We ran HSE06+D3(BJ) on an O vacancy with added F near the interface of amorphous Al<sub>2</sub>O<sub>3</sub> on SnO(001) (distance from interface 1 into the amorphous Al<sub>2</sub>O<sub>3</sub>: 1.1 Å) (remark: one site in one model; not checked against measurements) and found that its E<sub>bind</sub> of F (isolated-atom reference, positive = stable against loss of the atom), same charge +1 with and without the atom is 7.45 eV, its F BE w.r.t. isolated atom (Fermi level at SnO VB maximum, positive = bound) is 6.75 eV, its binding energy relative to an isolated F atom with the Fermi level at midgap of SnO (positive = bound) is 6.62 eV and its F binding energy E<sub>b</sub> (free-atom reference, positive if bound, E<sub>F</sub> at the SnO CBM) is 6.50 eV.
When an O atom (of a hydroxyl; neighbours Zn at 2.04 Å (which has 6 O), Zn at 2.06 Å (4 O), In at 2.24 Å (6 O); H at 0.975 Å; 0.98 Å from the defect) at interstitial H (charge +1; as a hydroxyl; nearest metals Zn at 2.4 Å, Zn at 2.5 Å, Ga at 2.6 Å, In at 2.8 Å and Zn at 2.8 Å) in amorphous InGaZnO<sub>4</sub> generated with a cooling rate of 270 K/ps (spectrum broadened by 1 eV, photon energies calibrated using the experimental ZnO peak) is calculated with r2SCAN with a full core hole (remark: such values missed their lab check; a learned potential made the glass; includes a lasting rearrangement of the glass), the oxygen K-edge photoabsorption onset (defined by σ reaching 0.25 Mb) is 533.99 eV, the E<sub>centroid</sub> (O K-edge XAS, 528–548 eV) is 539.31 eV and the O K-edge absorption peak energy (single peak) is 536.3 eV.
When the band of the Ta-O stretch of OH bonded to Ta (the lower in wavenumber of 2 such; one mode per cell) at the reacting site before the step Ta-O-H* + HfCl4 → Ta-O-HfCl3* + HCl (earlier: TaCl5 binds at O-H and loses Cl as HCl, then H2O replaces the grafted group's Cl with OH, releasing HCl (four times)) on OH-terminated α-cristobalite SiO<sub>2</sub>(101) with 4.9 single Si-OH groups per nm² (1.6 nm² surface cell) is calculated with PBEsol (remark: not checked against measurements), the absolute IR intensity A per cell (E-field perpendicular to the surface) is 10 km/mol.
We ran r2SCAN+rVV10//rev-vdW-DF2 on CoH(PF<sub>3</sub>)<sub>4</sub>(ads) → Co(PF<sub>3</sub>)<sub>4</sub>(ads) + H(ads) on Si-terminated CoSi<sub>2</sub>(111), CH<sub>3</sub>-precovered at 4.0 nm⁻² (supercell area of 1.49 nm²) (remark: the same calculation in rev-vdW-DF2 missed its lab check on clean surfaces' barriers; the saddle has no imaginary mode on a rigid slab) and found that its forward activation barrier from the adsorbed reactant is 0.51 eV, its transition-state energy referenced to the vapour-phase reactant is 0.07 eV and its ΔE<sub>a</sub>,app (covered − clean), with gas-phase reference states is -0.29 eV.
We ran ωB97M-V/SMD//B3LYP-D4 on GeH<sub>2</sub>(GeH<sub>3</sub>)-H + H<sub>2</sub>O<sub>2</sub> + NH<sub>3</sub> in water, oxidation at the Ge-H bond (cluster model of germanium) (extra explicit H2O: 3, etchant: 1 M and preassociated, oxidation: single-step) (remark: this method missed its lab check; B3LYP-D4 and ωB97M-V disagree, so the saddle may be misplaced; probably too high, as this functional overestimates saddles with a long O-O bond; ωB97M-V's barriers for Ge and SiGe are far above those from measured etch rates) and found that its free energy of activation ΔG<sub>act</sub> (25 °C, max. rise from reactants or any prior minimum) is 160.1 kJ/mol and its log10 of the per-bond transition state theory rate in s⁻¹ at 25 °C with 1 M preformed etchant complex is -15.3.
We ran PBE0-D3(BJ)//ωB97X-D3(BJ) on the gas-phase abstraction Ru(EtCp)(dmpd) + F → Ru(cyclo[C(CHCH3)CHCHCHCH])(dmpd) + HF (dmpd: 2,4-dimethylpentadienyl) (remark: the same calculation in ωB97M-V missed its lab check on activation energies) and found that its enthalpy barrier at 298 K with respect to the free reactants on the doublet potential energy surface is -138.4 kJ/mol.
When Mn substituting for Sn (Mn<sub>Sn</sub>) in rutile SnO<sub>2</sub> [P4<sub>2</sub>/mnm] (charge +1, spin 2, about C2v symmetry, nucleus: O with 1 Mn at 2.05 Å and 2 Sn at 2.25 Å, 2.05 Å from the atom with the most spin) is calculated with DD-PBE0 on HSE06 geometries, the ¹⁷O isotropic hyperfine coupling constant is -13.4 MHz, the anisotropic part b of the ¹⁷O hyperfine interaction (A∥ = a<sub>iso</sub> + 2b) is -31.9 MHz, the e²qQ/h for ¹⁷O is -12.0 MHz and the net unpaired spin inside the atomic Voronoi polyhedron is 0.856 electrons.
We ran HSE06 on r2SCAN geometries on an O atom (bonded to 3 Ga; 3.64 Å from the defect) at an O vacancy with one H 3.9 Å away (charge -1; as H on metal; the missing O was bonded to 1 In, 2 Ga and 1 Zn; the metals nearest to the vacant site are Zn at 1.5 Å, Ga at 1.8 Å, Ga at 2.1 Å, Zn at 2.6 Å and In at 3.6 Å) in amorphous In-Ga-Zn oxide (In:Ga:Zn = 2:3:1) (remark: such values missed their lab check; a learned potential made the glass; metals trap two of the electrons, and in HSE06 such forms are almost never as stable as charge +1) and found that its C_Q(¹⁷O) is 5.17 MHz.